First-principles data

r²SCAN gives Y2CoRhGa in Imm2, orthorhombic a C11 of 149 GPa, a C12 of 78.1 GPa, a C13 of 87.3 GPa, a C22 of 154 GPa, a C23 of 59.9 GPa and a C33 of 169 GPa. r2SCAN+rVV10 predicts that IO3 in P-1 has a C11 of 50.8 GPa, a C12 of 26.4 GPa, a C13 of 18.0 GPa, a C22 of 131 GPa, a C23 of 53.4 GPa and a C33 of 135 GPa.